crystal & space group & system & theory & remark & result \\
\hline
CrCo4Ga3 & P4/mmm & Sn substituting for Ga (14-fold site), 16.7% Sn & v2-sregTM & - & DOS near E$_{F}$ (about ±0.4 eV) 0.522 states/eV per atom; total spin magnetic moment of the cell 8.708 μ_B; maximum spin magnetic moment on a single atom 1.670 μ_B \\
NaY$_{2}$AgSe$_{4}$ & P2/m, monoclinic & Co-for-Ag substitution, 1 of 4 replaced & hybrid DFT (HSE06) & - & theoretical max. energy gap near E$_{F}$ 2.292 eV; theoretical E$_{LUMO}$ − E$_{HOMO}$ 2.292 eV; total spin magnetic moment of the cell 2 μ_B; maximum spin magnetic moment on a single atom 1.943 μ_B \\
Y2In5Sn & Pbam & neutral O interstitial, 32-atom cell & HISS & - & DOS near E$_{F}$ (about ±0.4 eV) 0.359 states/eV per atom \\
B2 PdAl & Pm$\bar{3}$m, cubic & Ge-for-Pd substitution, 1 of 16 replaced & DFT (r2SCAN) & doubtful & ΔE$_{sub}$ 2.57 eV \\
LaAu$_{2}$ & - & (110) film, thickness ≈ 8 Å, Ag substituted for the outermost Au & BLYP & - & work function 2.69 eV \\
YSc2GaN4 & Pm & neutral Y-on-Ga antisite, 32-atom cell & mTASK & - & theoretical max. energy gap near E$_{F}$ 2.961 eV; theoretical E$_{LUMO}$ − E$_{HOMO}$ 2.961 eV \\
In$_{5}$Ga$_{2}$PSb$_{6}$ & Cm, monoclinic & neutral Ga vacancy defect (site 1 of 2), relative to the pure elements, supercell of 42 atoms & PBEsol+D3 & doubtful: it includes the strain energy of another functional's geometry & E$_{form}$ 2.47 eV \\
NbPt$_{2}$ & Immm, orthorhombic & (100) surface plane, 4.2 Å thick layer & DFT (r2SCAN) & - & DOS near E$_{F}$ (about ±0.2 eV) 1.155 states/eV per atom \\
WMn$_{2}$Si & P4/mmm, tetragonal & - & DFT (r2SCAN) & - & length of lattice vector a 4.029 angstrom; c 2.941 angstrom \\
InTe & Fm$\bar{3}$m, cubic & - & DFT-LDA & - & DOS near E$_{F}$ (about ±0.4 eV) 0.455 states/eV per atom \\
Ti$_{2}$RuPt$_{5}$ & Pbam, orthorhombic & - & r2SCAN+SOC & - & DOS near E$_{F}$ (about ±0.4 eV) 0.502 states/eV per atom \\
NaCoNi$_{2}$O$_{6}$ & C2/m, monoclinic & (100) surface plane, 9.3 Å thick layer & DFT (r2SCAN) & - & theoretical electronic band gap 0.36 eV \\
stannite-type Cu$_{2}$HgSnS$_{4}$ & - & Pt-for-Sn substitution, 1 of 5 replaced & DFT (r2SCAN) & - & ΔE$_{sub}$ 1.59 eV \\
HgVO$_{3}$ & P$\bar{1}$, triclinic & sheet, thickness of 2 layers & r2SCAN+D3(BJ) & - & mean nearest-neighbor separation 1.779 angstrom; thickness t measured between outermost atomic centres 8.595 angstrom; mean interlayer distance 4.025 angstrom \\
BaScAuS$_{3}$ & P2$_{1}$/m, monoclinic & (010) surface plane, 7.8 Å thick layer & hybrid DFT (HSE06) & - & theoretical electronic band gap 2.92 eV \\
Pd$_{12}$Ag$_{3}$Ge & P4/mmm, tetragonal & neutral Pd vacancy defect (site 1 of 5), 32 atoms per supercell & SOGGA11 & - & DOS near E$_{F}$ (about ±0.4 eV) 0.959 states/eV per atom \\